Calculated properties

According to B2GP-PLYP-D3(BJ)//ωB97X-D3(BJ), the gas-phase ion-pair formation e⁻ + AlH3(NHMe2) → AlH2(NHMe2)⁺ + H⁻ + e⁻ (remark: not checked against measurements) has a thermochemical threshold energy at 0 K of 8.39 eV.
At the ωB97M-V//ωB97X-D3(BJ) level, gas-phase negative ion formation via e⁻ + HfFCl → HfCl + F⁻ (remark: not checked against measurements) shows a thermochemical threshold energy at 0 K of 3.48 eV.
At the PBE0-D3(BJ)//ωB97X-D3(BJ) level, the gas-phase dissociative ionization e⁻ + Co(CO)2(NO)(CNMe) → Co(CO)2(NO)⁺ + CNMe + 2 e⁻ (CNMe: methyl isocyanide) (remark: not checked against measurements) shows a thermochemical threshold energy at 0 K of 9.18 eV.
At the B2GP-PLYP-D3(BJ)//ωB97X-D3(BJ) level, the gas-phase dissociative ionization e⁻ + HfCl2(OEt) → HfCl2⁺ + OEt + 2 e⁻ (remark: not checked against measurements; a structure keeps a stray imaginary mode) shows a thermochemical threshold energy at 0 K of 12.84 eV.